First-principles data

Within DFT (r2SCAN), tetragonal Y2ScZnO (P4/mmm, tetragonal) is found to have a width of the hyperbolic region of 0.00 eV and an avg. Im ε_inter for λ from 800 to 2500 nm of 18.
monoclinic CdBiSb (C2, monoclinic) was studied in r2SCAN+rVV10, where its width of the hyperbolic region equals 0.00 eV and its avg. Im ε_inter for λ from 800 to 2500 nm equals 45.
Within DFT (r2SCAN), orthorhombic Ni5PdZn6 (Cmmm, orthorhombic) is found to have a width of the hyperbolic region of 0.00 eV and an avg. Im ε_inter for λ from 800 to 2500 nm of 20.
Within DFT (r2SCAN), tetragonal Zr2AuGa (P4/mmm, tetragonal) is found to have a width of the hyperbolic region of 0.00 eV and an avg. Im ε_inter for λ from 800 to 2500 nm of 30.
orthorhombic Ba2Ag3Au (Fmmm, orthorhombic) was studied in DFT (r2SCAN), where its width of the hyperbolic region equals 0.00 eV and its avg. Im ε_inter for λ from 800 to 2500 nm equals 19.
Mg2Ni3Zn (R-3m) was studied in DFT (r2SCAN), where its width of the hyperbolic region equals 0.00 eV and its avg. Im ε_inter for λ from 800 to 2500 nm equals 45.
La3Mg3Pd2Pt (P-62m) was studied in DFT (r2SCAN), where its width of the hyperbolic region equals 0.00 eV and its avg. Im ε_inter for λ from 800 to 2500 nm equals 39.
tetragonal Y2NiCu4Ga3 (P-4m2, tetragonal) was studied in DFT (r2SCAN), where its width of the hyperbolic region equals 0.00 eV and its avg. Im ε_inter for λ from 800 to 2500 nm equals 40.
Within DFT (r2SCAN), tetragonal SrCa2LaPd (P4/mmm, tetragonal) is found to have a width of the hyperbolic region of 0.00 eV and an avg. Im ε_inter for λ from 800 to 2500 nm of 29.
Within DFT (r2SCAN), orthorhombic CaAl (Pmmn, orthorhombic) is found to have a width of the hyperbolic region of 0.00 eV and an avg. Im ε_inter for λ from 800 to 2500 nm of 36.
orthorhombic Nb6AlSn (Amm2, orthorhombic) was studied in DFT (r2SCAN), where its width of the hyperbolic region equals 0.00 eV and its avg. Im ε_inter for λ from 800 to 2500 nm equals 53.
tetragonal Zr4PdPt (P4/mcc, tetragonal) was studied in DFT (r2SCAN), where its width of the hyperbolic region equals 0.00 eV and its avg. Im ε_inter for λ from 800 to 2500 nm equals 60.